Q: What does vdW-DF-cx give for NaO₂Sb (C2/c, no. 15)?
A: The hole conductivity effective mass (directional harmonic mean) is 0.899 m0.

Task: estimate the PBE+D3(BJ) result for MoSe₂Te₂W (Pm, no. 6).
Answer: hole conductivity effective mass (directional harmonic mean) 1.180 m0

Q: What does PBE+D3(BJ) give for a sheet of BiSb3Te6 (Cm) (3 layers)?
A: The hole conductivity effective mass (directional harmonic mean) is 0.327 m0.

Q: What does DFT (PBE) give for GaInN₂ (Cm, no. 8)?
A: The hole conductivity effective mass (directional harmonic mean) is 0.202 m0.

Task: estimate the DFT (PBE) result for Al₄GaInN₆ (Pm, no. 6) (remark: doubtful).
Answer: hole conductivity effective mass (directional harmonic mean) 0.713 m0

Task: estimate the PBEsol+U result for N₄OSTi₄ (Cm, no. 8).
Answer: hole conductivity effective mass (directional harmonic mean) 3.078 m0

Q: What does DFT (LDA) give for In₂SSe (P3̄m1, no. 164)?
A: The hole conductivity effective mass (directional harmonic mean) is 0.112 m0.

Task: estimate the DFT (LDA) result for a two-dimensional crystal of brucite H₂MgO₂ (P3̄m1, no. 164) (1 ML).
Answer: hole conductivity effective mass (directional harmonic mean) 1.139 m0

Q: What does DFT (PBE) give for Mo₂SeTe₇W₂ (Pm, no. 6)?
A: The hole conductivity effective mass (directional harmonic mean) is 1.489 m0.

Q: What does DFT (LDA) give for TiPBr (P3m1) (remark: doubtful)?
A: The hole conductivity effective mass (directional harmonic mean) is 1.508 m0.

Task: estimate the DFT (PBE) result for Mg₄O₇Zn₃ (C2/m, no. 12).
Answer: hole conductivity effective mass (directional harmonic mean) 1.463 m0

Task: estimate the DFT (PBE) result for Ga3Al2PSb2As2 (Cm).
Answer: hole conductivity effective mass (directional harmonic mean) 0.267 m0 and E_mix (ref. Ga₃Al₂PAs₄ and Ga₃Al₂PSb₄, both Cm) 14.55 meV atom⁻¹

Q: What does DFT (PBEsol) give for Al₄As₂GaP₃ (P1, no. 1)?
A: The hole conductivity effective mass (directional harmonic mean) is 0.277 m0 and the E_mix (ref. GaAl₄As₅ and GaAl₄P₅, both I4̄) is 5.032 meV atom⁻¹.

Q: What does r2SCAN+SOC give for Ag₂BaS₄Ti (I222, no. 23)?
A: The hole conductivity effective mass (directional harmonic mean) is 0.350 m0.

Task: estimate the DFT (PBE) result for CdMgTe₄Zn₂ (Cm, no. 8).
Answer: hole conductivity effective mass (directional harmonic mean) 0.214 m0, isotropic shear modulus μ (Hill approximation) 16.78 GPa and Hill-averaged Young's modulus 43.98 GPa

Task: estimate the DFT (PBEsol) result for HgZnS2 (P3m1).
Answer: hole conductivity effective mass (directional harmonic mean) 0.173 m0, isotropic shear modulus μ (Hill approximation) 22.31 GPa, Hill-averaged Young's modulus 60.20 GPa, elastic constant C11 91.12 GPa and elastic constant C12 50.83 GPa

Q: What does r2SCAN+D4 give for a two-dimensional crystal of ILiO₄ (I4₁/a, no. 88) (1 ML)?
A: The hole conductivity effective mass (directional harmonic mean) is 2.752 m0.

Q: What does PBE+D3(BJ) give for a two-dimensional crystal of Hf₃S₄Se₄Zr (Pm, no. 6) (1 ML)?
A: The hole conductivity effective mass (directional harmonic mean) is 0.200 m0.

Task: estimate the DFT (r2SCAN) result for Ge₂N₄Sn (P2₁/m, no. 11) (remark: doubtful).
Answer: hole conductivity effective mass (directional harmonic mean) 5.819 m0

Q: What does rev-vdW-DF2 give for SSe₇W₄ (Cm, no. 8)?
A: The hole conductivity effective mass (directional harmonic mean) is 0.879 m0.

Q: What does DFT (PBEsol) give for B₆NP₅ (P31m, no. 157)?
A: The hole conductivity effective mass (directional harmonic mean) is 0.384 m0, the isotropic shear modulus μ (Hill approximation) is 177.1 GPa, the Hill-averaged Young's modulus is 405.5 GPa, the ω_max(Γ) of the simulation cell is 870.5 1/cm, the E_mix (ref. BN and BP, both P63mc) is 167.8 meV atom⁻¹ and the Poisson's ratio νH in the Hill approximation is 0.145.

Q: What does rev-vdW-DF2 give for a sheet of Hf2ZrTi2S10 (C2) (2 layers)?
A: The hole conductivity effective mass (directional harmonic mean) is 0.219 m0.

Task: estimate the GLLB-SC result for S₃SeW₂ (Cm, no. 8).
Answer: hole conductivity effective mass (directional harmonic mean) 0.690 m0

Task: estimate the r2SCAN+D3(BJ) result for BiSb5Te9 (Cm).
Answer: hole conductivity effective mass (directional harmonic mean) 0.095 m0